crystal & symmetry & case & theory & remark & result \\
\hline
Zr₄GeSi₇ & P-1, #2 & - & r²SCAN & - & modulus of rigidity (G) 96 GPa; Young's modulus E 231 GPa \\
Ti₃N₂ & R-3c, #167 & - & r²SCAN & - & surface energy of the easiest face's energetically favored termination at the upper limit of the N chemical potential 2.17 J m-2; work function of the most stable termination of the lowest-energy surface in the N-rich limit 3.42 eV \\
perovskite samarium chromite & - & - & r²SCAN & 4f moments left out & maximum local magnetic moment 2.34 μ_B; magnetic polarization J 0.00 T; FM stabilisation energy against the most favourable competing order -48 meV per magnetic atom \\
La₃Ir₂Cu (001) surface & Pnma, #62 & - & RPBE & - & RPBE E_ads(N₂, molecular) -0.46 eV \\
strontium aluminum niobate (100) surface & Fm-3m, #225 & - & r2SCAN+rVV10 & from the mean of two faces 2.1 eV apart; about 1.6 eV more on a face of like energy & semilocal EA 1.76 eV; semilocal ionisation potential IP = E_vac − EV 5.26 eV \\
LiPbF3 & R3c & (10-14) surface & r²SCAN & - & surface formation energy 0.5 J m-2 \\
half-Heusler DyPdBi & - & hydrogen at an interstitial site & r²SCAN & 4f moments left out & Eb of one added H atom -0.96 eV; ΔV_rel(H_i) 1.3 Å³; change in total magnetization of the cell upon insertion of one H atom 0.00 μ_B \\
BiSeCl & Pnma & - & r2SCAN+rVV10 & - & ΔEf -0.8 eV per atom \\
La₃BiO₂ (20-1) surface & C2/m, #12 & - & r2SCAN+rVV10 & - & WF 2.4 eV \\
Ti₃Tc₂Ag (001) surface & P4/mmm, #123 & - & BEEF-vdW, on RPBE's structures & - & E_ads(O) from BEEF-vdW -2.53 eV; OOH adsorption energy (BEEF-vdW) 3.43 eV; BEEF-vdW adsorption energy difference E_ads(O) − E_ads(OOH) -5.96 eV \\
Mg₂IrGa₃ & Cmcm, #63 & - & r²SCAN & - & V/N 16 A^3/atom \\
PbSnS₂ & Pmc2₁, #26 & - & QSGW & - & lowest direct quasiparticle bandgap at the QSGW level 1.89 eV \\
Ag2HgGeTeSe3 & Cm & (001) surface & the study of adsorption in HSE06 (starting from r2SCAN+rVV10's structures) & - & HSE06-calculated oxygen adsorption energy ΔE_O 1.79 eV \\
MgZr₂Ga₂ (100) surface & P4/mbm, #127 & - & r²SCAN & - & WF 4.0 eV \\
Sc3SbTe2 & R-3m & - & r2SCAN+rVV10 & - & E_surf for the lowest-energy termination of the most easily formed face 0.72 J m-2; work function of the most stable termination of the lowest-energy surface 3.92 eV \\
Th2Ge & I4/mcm & (001) surface & r²SCAN & - & surface formation energy 1.3 J m-2 \\